Simulation summary

Task: estimate the r2SCAN result for Y substituting for K (site 1 of 2) in K3Ta2PbO9 (P-3m1) (1 in 6).
Answer: lattice constant a 5.707 Å, lattice constant c 7.075 Å, mean distance from the doped site to its 12 nearest neighbours 2.761 Å and change in volume per atom -2.070 %

Task: estimate the r2SCAN+D3(BJ) result for a sheet of TiCl3 (C2/c) (2 layers) (remark: doubtful: the cells may differ in a second way, such as a distortion that only some of them made, so their differences needn't come from the stated change).
Answer: computed band gap 0.52 eV